Computed values

Task: estimate the r2SCAN meta-GGA result for Dy$_4$MgSb$_5$ (I4/m).
Answer: Dy d partial density of states at the Fermi level 0.18 per eV per Dy atom